MnP-type RhSb, r2SCAN cell and atomic positions, with c > a > b / r²SCAN+SOC / ballistic conductance per unit area across the (111) plane: 0.357 ×10¹⁵ S/m²
monoclinic HfO2, Sn(Hf)–v(O) complex, 3-fold Hf-coordinated O site, mean distance 2.08 Å, total magnetic moment 1 μB for q = -1 and 0 μB for q = -2 / HSE06 hybrid DFT (remark: such energies were too low in their lab check) / vertical photoionization energy for electron emission from charge state -2: 1.39 eV
anatase-based superlattice with TiO2 and ZrO2 layers parallel to the (001) plane, 3 and 1 cation planes in turn, stress-free, space group P21, the ideal anatase cell's axes a ≤ b / DFT-LDA (remark: the same calculation in PBEsol on the r2SCAN+rVV10 structure missed its lab check) / electronic dielectric constant along a: 6.30 / bb component of the electronic dielectric tensor: 6.30 / optical dielectric constant along the c axis: 5.62
elementary step BO(ads) → B(ads) + O(ads) on the Si-terminated (011) surface of MnP-type RhSi (axes b < a < c) / harmonic transition-state theory on r²SCAN+rVV10//rev-vdW-DF2 (remark: the same calculation in rev-vdW-DF2 missed its lab check on barriers) / log10 of the forward rate constant in s⁻¹ at 200 °C: -16.2 / log10 of the forward rate constant in s⁻¹ at 300 °C: -11.1 / log10 of the forward rate constant in s⁻¹ at 400 °C: -7.5 / log10 of the reverse rate constant in s⁻¹ at 300 °C, per site at unit coverages: 9.5